Computed values

Crystal; Symmetry; Case; Theory; Result
ZrTiRuN3; P312; -; GGA-PBEsol; "density of states within about 0.4 eV of the Fermi level 0.486 states/eV per atom; shear modulus (Hill average) 135.5 GPa; Young's modulus (Hill average) 351.4 GPa; elastic constant C11 420.4 GPa; elastic constant C12 185.7 GPa; elastic constant C13 200.3 GPa"
InGa5PSb5; P3m1, trigonal; same cell size and shape as InGa5PAs5; GGA-PBEsol; density of states within about 0.4 eV of the Fermi level 0.101 states/eV per atom
MoFe3Si2; P4/mmm, tetragonal; -; SCAN; density of states within about 0.4 eV of the Fermi level 0.482 states/eV per atom
AlTe; C2/m; -; LDA; density of states within about 0.4 eV of the Fermi level 0.407 states/eV per atom